First-principles data

| formula | case | method | remark | energy of the heaped or upright form relative to the flat-lying form [eV] |
|---|---|---|---|---|
| Mg_4 cluster on monolayer MoTe<sub>2</sub> | unreacted with the surface | HSE06+D3(BJ)//r2SCAN+rVV10 | the same calculation in r2SCAN+rVV10 missed its lab check | -0.13 |
| supported Sn_3 cluster on bare RuO<sub>2</sub>(110) | unreacted with the surface | RPBE | the same calculation in r2SCAN+rVV10 missed its lab check; the slab's magnetism may be an artefact | 1.33 |
| a 4-atom Mg cluster on θ-TaN(0001), with a full layer of NH in the places of the next N | unreacted with the surface | GGA-PBEsol | the same calculation in r2SCAN+rVV10 missed its lab check; rests on an intact structure that is metastable against reacting with the surface; an idealized termination | -0.12 |
| Mg_4 cluster on the clean wurtzite ZnO(10-10) surface | unreacted with the surface | HSE06+D3(BJ)//r2SCAN+rVV10 | the same calculation in r2SCAN+rVV10 missed its lab check; rests on an intact structure that is metastable against reacting with the surface; the program warned about an electronic state; the flat form isn't level | 0.14 |